wurtzite GaN with Mg on 12.5% of the cation sites and Ti on 12.5% of the cation sites, stress-free, one quasi-random Ga36Mg6Ti6N48 cell, single domain by HSE06 (remark: the same calculation in r2SCAN+rVV10 missed its lab check) => d33 4.7 pm/V, d31 -2.0 pm/V, d15 -2.5 pm/V, film piezoelectric modulus d33,f under substrate clamping, along c 3.35 pm/V
wurtzite Al0.67Sc0.33N with As on 4.17% of the anion sites, stress-free, one quasi-random Al32Sc16N46As2 cell, single domain by r2SCAN+rVV10 (remark: this method missed its lab check) => d33 13.3 pm/V, d31 -4.9 pm/V, d15 -2.8 pm/V, film piezoelectric modulus d33,f under substrate clamping, along c 8.45 pm/V
polar orthorhombic (Pca21) Hf0.5Zr0.5O2 with Fe on 6.25% of the cation sites and compensating vacancies on 1.56% of the O sites, stress-free, one quasi-random Hf15Zr15Fe2O63 cell, single domain, axis 1 the long one and 3 along the polarization as counted from fluorite by PBEsol (remark: not checked against measurements) => d33 -2.6 pm/V, d31 -5.3 pm/V, d32 -2.9 pm/V, d15 -4.4 pm/V, d24 8.9 pm/V, film piezoelectric modulus d33,f under substrate clamping, along c -4.88 pm/V
wurtzite-structure GaN with 37.5% of its cation sites occupied by Sc, single-domain, fully relaxed Ga₃₀Sc₁₈N₄₈ supercell, one special quasi-random structure by r2SCAN (remark: the same calculation in r2SCAN+rVV10 missed its lab check) => d33 13.9 pm/V, d31 -5.4 pm/V, d15 -3.0 pm/V, film piezoelectric modulus d33,f under substrate clamping, along c 7.83 pm/V
ZrO₂ (polar orthorhombic, No. 29) doped with In and Nb on 6.25% and 6.25% of the cation sites respectively, at zero stress, single quasirandom Zr₂₈In₂Nb₂O₆₄ supercell without domain walls, tensor axes: 1 long axis, 3 along P (P = 0 in fluorite) by r2SCAN+rVV10 (remark: not checked against measurements) => d33 -2.6 pm/V, d31 -4.1 pm/V, d32 -2.8 pm/V, d15 -3.5 pm/V, d24 8.8 pm/V, film piezoelectric modulus d33,f under substrate clamping, along c -4.69 pm/V
wurtzite ZnO with Mg on 75% of the cation sites, stress-free, one quasi-random Mg36Zn12O48 cell, single domain by r2SCAN (remark: the same calculation in r2SCAN+rVV10 missed its lab check) => d33 22.0 pm/V, d31 -9.1 pm/V, d15 -7.6 pm/V, film piezoelectric modulus d33,f under substrate clamping, along c 10.55 pm/V
polar orthorhombic (Pca21) ZrO₂ with Sn on 25% of the cation sites, at zero stress, single quasirandom Zr₂₄Sn₈O₆₄ supercell without domain walls, tensor axes: 1 long axis, 3 along P (P = 0 in fluorite) by LDA (remark: not checked against measurements; uncertain, as one strain is very soft) => d33 -5.8 pm/V, d31 -11.2 pm/V, d32 -1.4 pm/V, d15 -7.2 pm/V, d24 4.5 pm/V
wurtzite GaN with Sc on 41.7% of the cation sites, with the dopants confined to every second basal plane, stress-free, Ga28Sc20N48 cell, single domain by r2SCAN+rVV10 (remark: this method missed its lab check) => d33 10.8 pm/V, d31 -4.3 pm/V, d15 -5.0 pm/V, film piezoelectric modulus d33,f under substrate clamping, along c 6.30 pm/V